glassy InGaZnO4, Zn atom (bonded to 5 O; 2.40 Å from the defect) at interstitial H (charge +1; as a hydroxyl; nearest metals Zn at 2.2 Å, Zn at 2.4 Å, Zn at 2.7 Å, In at 2.7 Å and In at 2.9 Å) | HSE06 on r2SCAN geometries (remark: such values missed their lab check; a learned potential made the glass) | zinc-67 quadrupolar coupling C_Q 20.7 MHz